Computed values

Task: estimate the HSE06 hybrid DFT result for RhNiCuGa in F-43m.
Answer: computed bandgap energy 0.00 eV

Task: estimate the HSE06 hybrid DFT result for In3GaAlN5 in R3m (+1.5% biaxial strain in the (10-10) plane).
Answer: computed minimum direct band gap 1.127 eV, total energy per atom referenced to zero strain 5.696 meV per atom and mean biaxial stress (tension positive) 4.431 GPa

Q: What does r2SCAN meta-GGA give for trigonal Cd<sub>6</sub>Zn<sub>2</sub>Se<sub>5</sub>Te<sub>3</sub> in P3m1?
A: The direction-averaged hole mass m<sub>h</sub> (harmonic mean) is 0.316 mₑ.

Task: estimate the HSE06 hybrid DFT result for tetragonal TaFePtPd in I-4m2.
Answer: electronic density of states near the Fermi level (within about 0.2 eV) 0.376 states/eV per atom, degree of spin polarisation around E<sub>F</sub> -21.32 % and largest local spin magnetic moment μ<sub>spin</sub> 2.931 μB

Task: estimate the HSE06 hybrid DFT result for monoclinic Ga<sub>2</sub>B<sub>2</sub>As<sub>2</sub>PSb in P2.
Answer: volume per atom 18.5 Å3/atom

Q: What does vdW-DF-cx give for tetragonal HfZrN<sub>2</sub>O in I4mm?
A: The computed minimum direct band gap is 1.999 eV.

Q: What does r2SCAN meta-GGA give for trigonal AlBP<sub>2</sub> in P3m1 (at 2.5 GPa)?
A: The volume per atom is 15.6 Å3/atom.

Task: estimate the SevenNet-l3i5 (machine-learned potential) result for rhombohedral KB<sub>2</sub>SbO<sub>6</sub> in R-3.
Answer: elastic modulus C<sub>44</sub> 18.21 GPa, Poisson's ratio (Hill) 0.248, v<sub>L</sub> (polycrystal) 5.345 km s⁻¹, polycrystalline transverse sound velocity 3.095 km s⁻¹ and Debye temperature from elastic wave velocities 434.5 K

Task: estimate the PET-OMat-S (machine-learned potential) result for rhombohedral Ga<sub>4</sub>PAs<sub>2</sub>Sb in R3m.
Answer: polycrystalline shear modulus in the Voigt-Reuss-Hill approximation 35.31 GPa, VRH-averaged elastic modulus E 87.46 GPa, elastic modulus C<sub>11</sub> 106.5 GPa, elastic modulus C<sub>12</sub> 30.95 GPa, elastic modulus C<sub>13</sub> 27.58 GPa and elastic modulus C<sub>33</sub> 116.5 GPa

Task: estimate the rVV10 result for In2ZrN2 in R-3m.
Answer: enthalpy of formation -0.62 eV/atom

Q: What does DFT (PBEsol) give for triclinic Be<sub>2</sub>SnPbPAs<sub>3</sub> in P1?
A: The computed bandgap energy is 0.00 eV.

Q: What does r2SCAN meta-GGA give for ScCu2GaO4 in P-3m1 (at 4 GPa)?
A: The relative volume variation is -2.521 %.

Task: estimate the GAM result for orthorhombic LaTiNi<sub>2</sub> in Amm2 (remark: doubtful: the average over energy may be far from the value at the Fermi level itself, and can even change the other way).
Answer: electronic density of states near the Fermi level (within about 0.2 eV) 1.323 states/eV per atom

Task: estimate the DFT (PBEsol) result for ZnO in P3m1 (+2.4% biaxial strain in the (0001) plane).
Answer: computed bandgap energy 0.61 eV
In the lab, unstrained ZnO (phase not stated) shows a band gap of 3.37 eV (bulk literature value).

Q: What does DFT (PBEsol) give for B1 hafnium(III) nitride (+3.6% shear strain between [001] and [110])?
A: The lowest zone-center optical phonon frequency (negative if imaginary) is 509.1 cm⁻¹.

Q: What does HISS give for orthorhombic ZrSi<sub>2</sub>CGe<sub>2</sub> in Imm2 (+3% biaxial strain in the (100) plane)?
A: The computed bandgap energy is 0.00 eV.